Simulation summary

With RPBE, we obtain for silicon at a Σ3 (112)[1-10] symmetrical tilt grain boundary in face-centered cubic copper (solute coverage 1.6 atoms/nm²) (remark: the same calculation in r2SCAN missed its lab check) a lowest segregation energy E_seg,min with respect to the most stable solute site in bulk Cu (negative if bound) of -0.16 eV.